Calculated properties

At the a hydrogen-like model (on r2SCAN+rVV10's band mass) level, a Cu monovacancy (VCu) in tetragonal Cu<sub>2</sub>BeGeS<sub>4</sub> in I-42m (remark: a hydrogen-like estimate) shows a defect acceptor level above the valence band edge of 0.09 eV and a depth of the defect's deepest level from the nearer band edge of 0.09 eV.
At the r2SCAN+rVV10 level, the (010) surface of RbSnBr3 in Pnma (against: TiO2) shows a semilocal IP of 4.40 eV and an EA (semi-local DFT) of 3.17 eV.
According to r2SCAN, orthorhombic TlZr<sub>3</sub>N<sub>5</sub> in Cmcm has a calculated minimum direct band gap of 1.22 eV.
According to r2SCAN, monoclinic YNiZn<sub>11</sub> in C2/m has an atomic volume of 14.7 A^3/atom.
According to r2SCAN, the (110) surface plane of orthorhombic MgCuZn in Imma has a surface formation energy of 1.37 J m⁻².
According to r2SCAN, ZnAlCrSe4 in Imma has a formation energy of -0.91 eV atom⁻¹.
According to r2SCAN, tetragonal TaNbS in P4/mmm has a compression modulus of 70 GPa.
At the r2SCAN level, orthorhombic ScSbO<sub>3</sub> in Pnma shows a high-frequency dielectric constant ε<sub>∞</sub> (r2SCAN) of 5.72.
According to r2SCAN, the (0001) surface plane of trigonal Ag<sub>2</sub>Hg<sub>2</sub>PdF<sub>18</sub> in P-3 has a semilocal IP of 10.62 eV and an EA (semi-local DFT) of 9.15 eV.
According to r2SCAN+rVV10, monoclinic YHf<sub>2</sub>O<sub>5</sub>Cl in P2<sub>1</sub>/c has a net magnetic moment μ of 0.00 Bohr magnetons per atom.
According to PBEsol, Zn14InGa3O20 in P2/m has a surface energy weighted by Wulff facet area fractions of 0.53 J m⁻², a percentage of total facet area from the dominant form in the equilibrium morphology of 64 %, an equilibrium morphology flatness of 3.25, a crystal elongation from the Wulff construction of 1.02, an ECS sphericity of 0.69 and a ΔE<sub>f</sub> (5 nm particle) of -1.504 eV atom⁻¹.
At the r2SCAN+rVV10 level, a neutral S monovacancy (VS) in tetragonal Ba<sub>4</sub>AcAsS<sub>4</sub> in I4/m shows a change in total supercell magnetisation on introducing a vacancy of 1.01 Bohr magnetons.